Calculations on a nearest-neighbor F_i–F_i pair in bixbyite diindium trioxide (charge -1, spin 1/2, about C1 symmetry, nucleus: In with 1 F at 2.16 Å and 6 O at 2.16 to 2.26 Å, 2.16 Å from the atom with the most spin) with HSE06 yield a quadrupolar coupling constant C_Q of ¹¹⁵In of -108 MHz, an EFG asymmetry parameter η of 0.49, a Voronoi spin population of the atom of -0.005 electrons, a s-orbital spin population in the atom's PAW sphere of -0.003 electrons, a net p-electron spin within the atom's projector augmented-wave sphere of -0.005 electrons and a d-orbital spin population in the atom's PAW sphere of -0.001 electrons.